Calculated properties

[RPBE//rev-vdW-DF2] the reaction Ti(CH3)2Cp2(g) + 1/2 Si2H6(g) → TiSi(s) + 16/7 CpH(g) + 3/2 H2(g) + 4/7 CH4(g) (remark: this method missed its lab check, putting depositions too far uphill): reaction energy (electronic) = -0.02 eV, Δ_rG at 200 °C, p_i = 1 bar for every gas = -1.92 eV, Δ_rG at 300 °C, p_i = 1 bar for every gas = -2.29 eV, Δ_rG at 400 °C, p_i = 1 bar for every gas = -2.65 eV
[PBEsol + transition-state theory with r2SCAN vibrations] tetragonal Al3Hf [I4/mmm], Al-rich by 0.2 at.%, D0_22 phase (remark: the same calculation in r2SCAN missed its lab check on diffusion in compounds; a lower path may exist): local Arrhenius slope −k_B ∂ln D/∂(1/T) at 300 °C for net-transport, non-tracer D of Hf along c = 4.71 eV, log10 D_Hf (cm²/s) at 100 °C, ∥ c, net transport, not tracer = -65.4, log10 D_Hf (cm²/s) at 300 °C, ∥ c, net transport, not tracer = -43.2, log10 D_Hf (cm²/s) at 400 °C, ∥ c, net transport, not tracer = -37.1
[PBEsol on HSE06 geometries] cubic diamond (carbon), point defect Ag_C, charge -2, spin 1/2, about Cs symmetry, nucleus: C with 4 C at 1.54 to 1.57 Å, 4.64 Å from the atom with the most spin: isotropic ¹³C hyperfine coupling constant = 12.3 MHz, ¹³C anisotropic hyperfine parameter b (A∥ = a + 2b) = 0.91 MHz, atomic spin population (Voronoi partitioning) = 0.011 electrons
[PBEsol (partly with r2SCAN force constants) + T-matrix and Boltzmann transport] 4H-silicon carbide, point defect Fe_Si, 4H polytype, hexagonal silicon site, q = +2, 2 unpaired spins, without phonon-carrier scattering, defect density 1e20 cm⁻³, orientation-averaged (remark: the same calculation in r2SCAN missed its lab check on dopants that give free carriers; the defect's scattering is probably a little low; leaves out scattering by the defect's spin or reorientation; from a small supercell, whose images affect the defect strongly; sensitive to a small gap between the defect's levels): phonon thermal conductivity at 300 K with defect-induced force-constant changes but no mass difference = 300 W/m-K
[LAK ΔSCF on r2SCAN geometries] amorphous In-Ga oxide (In:Ga = 3:1), O atom (neighbours Ga at 1.86 Å (which has 5 O), In at 2.15 Å (6 O), In at 2.15 Å (6 O), In at 2.27 Å (6 O)), defect-free, quenched sample 6 (remark: not checked against measurements; a learned potential made the glass): O 1s core-level shift (CLS) from the mean O binding energy in the pristine film = 0.16 eV
[optB88-vdW on rev-vdW-DF2 geometries] pristine TiN(100), ordered monolayer of the alcohol C8H18O (R-OH → RO* + ½ H2, R = octyl) (remark: this kind of calculation missed its lab check): optimal packing density among 3.2, 3.74 and 4.48 (lowest energy per molecule) = 3.74 molecules/nm²
[r²SCAN] Cu replacing Mo at the (114)[1-10] STGB in C11b MoSi2, solute at the Mo site with the most free volume, 1 atom per 0.81 nm² (remark: not checked against measurements): segregation energy E_seg (zero: solute substituting in bulk MoSi2, negative: bound) = -1.88 eV
[binary-encounter-Bethe (BEB) theory on Hartree-Fock orbitals with an ωB97M-V threshold] gaseous Mn(O2CH)2, name: bis(formato)manganese (remark: not checked against measurements): Maxwellian electron-impact ionization rate coefficient at T_e = 2 eV = 9.8e-17 m³/s, Maxwellian electron-impact ionization rate coefficient at T_e = 3 eV = 1e-15 m³/s, Maxwellian electron-impact ionization rate coefficient at T_e = 5 eV = 8.8e-15 m³/s